Calculated properties

- barium strontium silver phosphide BaSrAg$_{2}$P$_{2}$ (P-3m1, No. 164), absolute temperature 600 K: r2SCAN+rVV10 a-axis lattice thermal conductivity 2.0 W/mK, lattice thermal conductivity along the b axis 2.0 W/mK, lattice thermal conductivity κ$_{l}$ in the c direction 1.4 W/mK
- MgGaON (Pca21), at 600 K: r2SCAN a-axis lattice thermal conductivity 24 W/mK, lattice thermal conductivity along the b axis 18 W/mK, lattice thermal conductivity κ$_{l}$ in the c direction 29 W/mK
- calcium tantalum oxide Ca$_{3}$Ta$_{2}$O$_{8}$ (C2/c, No. 15), absolute temperature 300 K: r2SCAN a-axis lattice thermal conductivity 2.1 W/mK, lattice thermal conductivity along the b axis 1.8 W/mK, lattice thermal conductivity κ$_{l}$ in the c direction 2.1 W/mK
- MnS$_{2}$Sc$_{2}$Se$_{2}$ (Cm, No. 8), absolute temperature 600 K: r2SCAN κ$_{lat}$ 1.4 W/mK, isotopically pure κ$_{ph}$ 1.4 W/mK, lattice thermal conductivity of a polycrystal with 100 nm grains 1.2 W/mK, lattice contribution to the thermal diffusivity 0.74 mm²/s, heat capacity at constant volume (C$_{v}$) 1.88 MJ/(m³ K), heat-capacity-weighted anharmonic linewidth-to-frequency ratio in percent 5.5
- SrAs (P-62m), at 600 K: r2SCAN+rVV10 κ$_{lat}$ 2.2 W/mK, isotopically pure κ$_{ph}$ 2.2 W/mK, lattice thermal conductivity of a polycrystal with 100 nm grains 1.8 W/mK, lattice contribution to the thermal diffusivity 1.6 mm²/s, heat capacity at constant volume (C$_{v}$) 1.35 MJ/(m³ K), heat-capacity-weighted anharmonic linewidth-to-frequency ratio in percent 2.9
- BiMnO$_{6}$Sb (P-31c, No. 163), absolute temperature 600 K: r2SCAN+U κ$_{lat}$ 3.0 W/mK, isotopically pure κ$_{ph}$ 3.0 W/mK, lattice thermal conductivity of a polycrystal with 100 nm grains 2.6 W/mK, lattice contribution to the thermal diffusivity 0.99 mm²/s, heat capacity at constant volume (C$_{v}$) 3.02 MJ/(m³ K), heat-capacity-weighted anharmonic linewidth-to-frequency ratio in percent 2.5
- magnesium boride MgB$_{4}$ (Pnma, No. 62), absolute temperature 300 K: r2SCAN κ$_{lat}$ 14 W/mK, isotopically pure κ$_{ph}$ 15 W/mK, lattice thermal conductivity of a polycrystal with 100 nm grains 9.1 W/mK, lattice contribution to the thermal diffusivity 5.3 mm²/s, heat capacity at constant volume (C$_{v}$) 2.56 MJ/(m³ K), heat-capacity-weighted anharmonic linewidth-to-frequency ratio in percent 1.1
- zinc manganese oxide Zn$_{2}$Mn$_{3}$O$_{8}$ (P6$_{3}$mc, No. 186), absolute temperature 300 K: r2SCAN+U κ$_{lat}$ 13 W/mK, isotopically pure κ$_{ph}$ 14 W/mK, lattice thermal conductivity of a polycrystal with 100 nm grains 7.5 W/mK, lattice contribution to the thermal diffusivity 4.6 mm²/s, heat capacity at constant volume (C$_{v}$) 2.94 MJ/(m³ K), heat-capacity-weighted anharmonic linewidth-to-frequency ratio in percent 1.0
- Al$_{3}$B$_{4}$NdO$_{12}$ (C2/c, No. 15), absolute temperature 600 K: r2SCAN κ$_{lat}$ 4.2 W/mK, isotopically pure κ$_{ph}$ 4.3 W/mK, lattice thermal conductivity of a polycrystal with 100 nm grains 3.8 W/mK, lattice contribution to the thermal diffusivity 1.1 mm²/s, heat capacity at constant volume (C$_{v}$) 3.73 MJ/(m³ K), heat-capacity-weighted anharmonic linewidth-to-frequency ratio in percent 2.4
- nickel indium tin oxide NiIn$_{2}$SnO$_{6}$ (R3, No. 146), absolute temperature 600 K: r2SCAN+U a-axis lattice thermal conductivity 5.2 W/mK, lattice thermal conductivity along the b axis 5.2 W/mK, lattice thermal conductivity κ$_{l}$ in the c direction 5.1 W/mK
- potassium chromium selenide KCrSe$_{2}$ (R-3m, No. 166), absolute temperature 600 K: r2SCAN a-axis lattice thermal conductivity 3.6 W/mK, lattice thermal conductivity along the b axis 3.6 W/mK, lattice thermal conductivity κ$_{l}$ in the c direction 1.9 W/mK
- Al$_{2}$BaO$_{6}$Te (C2/c, No. 15), absolute temperature 600 K: r2SCAN a-axis lattice thermal conductivity 2.1 W/mK, lattice thermal conductivity along the b axis 1.7 W/mK, lattice thermal conductivity κ$_{l}$ in the c direction 2.4 W/mK
- B$_{2}$Dy$_{2}$Na$_{2}$O$_{10}$Te (P2$_{1}$/c, No. 14), absolute temperature 300 K: r2SCAN κ$_{lat}$ 3.3 W/mK, isotopically pure κ$_{ph}$ 3.3 W/mK, lattice thermal conductivity of a polycrystal with 100 nm grains 2.3 W/mK, lattice contribution to the thermal diffusivity 1.3 mm²/s, heat capacity at constant volume (C$_{v}$) 2.42 MJ/(m³ K), heat-capacity-weighted anharmonic linewidth-to-frequency ratio in percent 2.5
- iron phosphide FeP$_{4}$ (C222$_{1}$, No. 20), absolute temperature 300 K: r2SCAN a-axis lattice thermal conductivity 40 W/mK, lattice thermal conductivity along the b axis 35 W/mK, lattice thermal conductivity κ$_{l}$ in the c direction 31 W/mK
- cobalt manganese oxide CoMn$_{2}$O$_{6}$ (C2/m, No. 12), absolute temperature 300 K: r2SCAN+U+rVV10 κ$_{lat}$ 110 W/mK, isotopically pure κ$_{ph}$ 120 W/mK, lattice thermal conductivity of a polycrystal with 100 nm grains 54 W/mK, lattice contribution to the thermal diffusivity 42 mm²/s, heat capacity at constant volume (C$_{v}$) 2.74 MJ/(m³ K), heat-capacity-weighted anharmonic linewidth-to-frequency ratio in percent 0.32
- iron chromium vanadium oxide FeCrV$_{4}$O$_{12}$ (C2, No. 5), absolute temperature 600 K: r2SCAN+U κ$_{lat}$ 2.1 W/mK, isotopically pure κ$_{ph}$ 2.1 W/mK, lattice thermal conductivity of a polycrystal with 100 nm grains 1.9 W/mK, lattice contribution to the thermal diffusivity 0.74 mm²/s, heat capacity at constant volume (C$_{v}$) 2.87 MJ/(m³ K), heat-capacity-weighted anharmonic linewidth-to-frequency ratio in percent 5.7
- ferroelectric orthorhombic O$_{2}$Zr, absolute temperature 300 K: r2SCAN κ$_{lat}$ 8.6 W/mK, isotopically pure κ$_{ph}$ 8.7 W/mK, lattice thermal conductivity of a polycrystal with 100 nm grains 6.0 W/mK, lattice contribution to the thermal diffusivity 3.1 mm²/s, heat capacity at constant volume (C$_{v}$) 2.75 MJ/(m³ K), heat-capacity-weighted anharmonic linewidth-to-frequency ratio in percent 1.9 [measured: O2Zr (cubic fluorite, Fm-3m): thermal conductivity 2.09 W/(m K)]
- potassium lead oxide K$_{6}$Pb$_{2}$O$_{5}$ (P-1, No. 2), absolute temperature 300 K: r2SCAN a-axis lattice thermal conductivity 0.92 W/mK, lattice thermal conductivity along the b axis 1.1 W/mK, lattice thermal conductivity κ$_{l}$ in the c direction 1.0 W/mK
- lead magnesium oxide PbMgO$_{3}$ (R3c, No. 161), absolute temperature 300 K: r2SCAN κ$_{lat}$ 11 W/mK, isotopically pure κ$_{ph}$ 11 W/mK, lattice thermal conductivity of a polycrystal with 100 nm grains 5.7 W/mK, lattice contribution to the thermal diffusivity 3.9 mm²/s, heat capacity at constant volume (C$_{v}$) 2.71 MJ/(m³ K), heat-capacity-weighted anharmonic linewidth-to-frequency ratio in percent 1.4
- BaYCuCoO5 (P4mm), at 300 K: r2SCAN+U a-axis lattice thermal conductivity 6.0 W/mK, lattice thermal conductivity along the b axis 6.0 W/mK, lattice thermal conductivity κ$_{l}$ in the c direction 2.6 W/mK
- Ba$_{2}$Cr$_{7}$Ga$_{2}$O$_{22}$Sn$_{2}$Zn$_{2}$ (P-3m1, No. 164), absolute temperature 600 K: r2SCAN+U (remark: metallic, and in good metals electrons carry most of the heat; the lattice part leaves out scattering by electrons, so may be too high) κ$_{lat}$ 3.0 W/mK, isotopically pure κ$_{ph}$ 3.1 W/mK, lattice thermal conductivity of a polycrystal with 100 nm grains 2.5 W/mK, lattice contribution to the thermal diffusivity 0.92 mm²/s, heat capacity at constant volume (C$_{v}$) 3.32 MJ/(m³ K), heat-capacity-weighted anharmonic linewidth-to-frequency ratio in percent 2.4
- tetragonal spinel LiNbO$_{4}$Zn (P4$_{3}$22, No. 95), absolute temperature 300 K: r2SCAN κ$_{lat}$ 5.1 W/mK, isotopically pure κ$_{ph}$ 5.1 W/mK, lattice thermal conductivity of a polycrystal with 100 nm grains 3.1 W/mK, lattice contribution to the thermal diffusivity 1.8 mm²/s, heat capacity at constant volume (C$_{v}$) 2.87 MJ/(m³ K), heat-capacity-weighted anharmonic linewidth-to-frequency ratio in percent 3.5
- scandium chromium nitride ScCrN$_{2}$ (R-3m, No. 166), absolute temperature 300 K: r2SCAN a-axis lattice thermal conductivity 46 W/mK, lattice thermal conductivity along the b axis 46 W/mK, lattice thermal conductivity κ$_{l}$ in the c direction 39 W/mK
- R-MnO$_{2}$, absolute temperature 300 K: r2SCAN+U κ$_{lat}$ 66 W/mK, isotopically pure κ$_{ph}$ 66 W/mK, lattice thermal conductivity of a polycrystal with 100 nm grains 32 W/mK, lattice contribution to the thermal diffusivity 23 mm²/s, heat capacity at constant volume (C$_{v}$) 2.84 MJ/(m³ K), heat-capacity-weighted anharmonic linewidth-to-frequency ratio in percent 0.42 [measured: MnO2 (phase not stated): thermal conductivity 7.234 W/(m K) (298 K)]
- lithium silver iridium oxide LiAg$_{3}$Ir$_{2}$O$_{6}$ (C2/m, No. 12), absolute temperature 300 K: r2SCAN κ$_{lat}$ 4.1 W/mK, isotopically pure κ$_{ph}$ 4.1 W/mK, lattice thermal conductivity of a polycrystal with 100 nm grains 3.2 W/mK, lattice contribution to the thermal diffusivity 1.5 mm²/s, heat capacity at constant volume (C$_{v}$) 2.65 MJ/(m³ K), heat-capacity-weighted anharmonic linewidth-to-frequency ratio in percent 4.0
- lithium indium molybdenum oxide LiInMo$_{3}$O$_{8}$ (P3m1, No. 156), absolute temperature 300 K: r2SCAN+U κ$_{lat}$ 16 W/mK, isotopically pure κ$_{ph}$ 16 W/mK, lattice thermal conductivity of a polycrystal with 100 nm grains 8.6 W/mK, lattice contribution to the thermal diffusivity 5.9 mm²/s, heat capacity at constant volume (C$_{v}$) 2.70 MJ/(m³ K), heat-capacity-weighted anharmonic linewidth-to-frequency ratio in percent 0.76
- barium holmium oxide BaHo$_{2}$O$_{4}$ (Pnma, No. 62), absolute temperature 300 K: r2SCAN κ$_{lat}$ 6.2 W/mK, isotopically pure κ$_{ph}$ 6.3 W/mK, lattice thermal conductivity of a polycrystal with 100 nm grains 4.2 W/mK, lattice contribution to the thermal diffusivity 2.7 mm²/s, heat capacity at constant volume (C$_{v}$) 2.30 MJ/(m³ K), heat-capacity-weighted anharmonic linewidth-to-frequency ratio in percent 2.2
- BaCuFO$_{4}$P (P2$_{1}$2$_{1}$2$_{1}$, No. 19), absolute temperature 300 K: r2SCAN a-axis lattice thermal conductivity 1.4 W/mK, lattice thermal conductivity along the b axis 1.9 W/mK, lattice thermal conductivity κ$_{l}$ in the c direction 1.9 W/mK
- columbite-type NiO$_{6}$V$_{2}$ (Pbcn, No. 60), absolute temperature 300 K: r2SCAN+U a-axis lattice thermal conductivity 5.6 W/mK, lattice thermal conductivity along the b axis 4.9 W/mK, lattice thermal conductivity κ$_{l}$ in the c direction 7.7 W/mK
- Gd$_{2}$O$_{2}$Se (P-3m1, No. 164), absolute temperature 600 K: r2SCAN a-axis lattice thermal conductivity 6.8 W/mK, lattice thermal conductivity along the b axis 6.8 W/mK, lattice thermal conductivity κ$_{l}$ in the c direction 4.6 W/mK
- cerium osmium boride CeOs$_{4}$B$_{4}$ (P4$_{2}$/n, No. 86), absolute temperature 600 K: r2SCAN κ$_{lat}$ 7.6 W/mK, isotopically pure κ$_{ph}$ 7.7 W/mK, lattice thermal conductivity of a polycrystal with 100 nm grains 5.1 W/mK, lattice contribution to the thermal diffusivity 2.5 mm²/s, heat capacity at constant volume (C$_{v}$) 3.03 MJ/(m³ K), heat-capacity-weighted anharmonic linewidth-to-frequency ratio in percent 2.0
- Ba2Ag2SbP (P-6m2), at 300 K: r2SCAN+rVV10 (remark: These force constants put the top of the spectrum at 240 cm⁻¹, where frozen waves give 228, so the fit is doubtful) κ$_{lat}$ 1.9 W/mK, isotopically pure κ$_{ph}$ 1.9 W/mK, lattice thermal conductivity of a polycrystal with 100 nm grains 1.5 W/mK, lattice contribution to the thermal diffusivity 1.3 mm²/s, heat capacity at constant volume (C$_{v}$) 1.41 MJ/(m³ K), heat-capacity-weighted anharmonic linewidth-to-frequency ratio in percent 2.2